DFT results

[r2SCAN on r2SCAN+rVV10 geometries] Mo(110)-(2×1)-O (θ = 1/2, 3-fold hollow sites), surface Mo atom (bonded to O and 10 Mo, and to O of the adsorbate; 1.1 Å below the adsorbate-free surface's top heavy atom) beside intact adsorbed Mo(CO)6, coverage 0.89 per nm² (remark: at best metastable, as a reacted form is lower): Bader charge of Mo (ground state) = 0.47 e, Bader charge of Mo (with the core hole, counting its charge) = 0.03 e